Compound, Space group, Theory, Result
Cu2Ni, Pnma, r2SCAN, theoretical band gap 0.0 eV
SrNpZrO6, P-31c, r²SCAN+U, mean Bader charge (Sr) 1.70 e; mean Bader charge (Np) 2.81 e; mean Bader charge (Zr) 2.63 e; mean Bader charge (O) -1.19 e
VCaO3, C2/c, r²SCAN+U, quadrupole coupling size (V) 4.17 MHz; highest NQR line (V) 0.867 MHz
TlSO3F, Pnma, r2SCAN, volume 16 Å³/atom
VCo2Pt6, C2/m, r2SCAN, states at the Fermi level 0.76 per eV per atom
Y7Pd2Te2, Imm2, r2SCAN, energy of formation -0.9 eV/atom
GaMgLa2N, P4/mmm, r2SCAN, interband ε2 (3 eV) 9.2; interband ε2 (5 eV) 7.4
Ga2Gd, P6/mmm, r2SCAN, nearest neighbours (Ga–Ga) 2.42 Å; nearest neighbours (Gd–Ga) 3.20 Å
C10H21Cl2N3OPt, P-1, r²SCAN+rVV10, mean Bader basin volume (N) 9.8 Å³; mean Bader basin volume (H) 6.2 Å³; mean Bader basin volume (Pt) 20.9 Å³; mean Bader basin volume (C) 7.7 Å³; mean Bader basin volume (O) 17.9 Å³; mean Bader basin volume (Cl) 30.6 Å³
YPu5P6, C2/m, r2SCAN, net moment 2.1 μB/atom
InPdMgSc, F-43m, r2SCAN, states at the Fermi level per eV per atom of its element (Sc 3d) 0.76; states at the Fermi level per eV per atom of its element (Pd 4d) 0.098; states at the Fermi level per eV per atom of its element (In 5s) 0.009; states at the Fermi level per eV per atom of its element (In 5p) 0.15
Pd5LaP, P4/mmm, r2SCAN, field gradient Vzz (La) -4.53 ×10²¹ V/m²; field gradient's asymmetry (La) 0.00; quadrupole coupling size (La) 22.5 MHz; highest NQR line (La) 4.83 MHz; field gradient Vzz (P) 2.10 ×10²¹ V/m²; field gradient's asymmetry (P) 0.00